First-principles data

We ran HSE06@PBE on Hf1 O4 Sn1 (P2<sub>1</sub>/m, No. 11) and found that its calculated band gap is 3.93 eV.